Calculated properties

Calculations on PtPb4 in No. 124 with r2SCAN+rVV10 yield a magnetization M of 0.00 μB/atom.

With HSE06, we obtain for TlAlO2 in No. 122 a magnetization M of 0.00 μB/atom.

With BEEF-vdW, we obtain for YbGaSn in P63/mmc a magnetization M of 0.00 μB/atom.

With HSE06+D3, we obtain for SbSBr in Pnma a magnetization M of 0.00 μB/atom.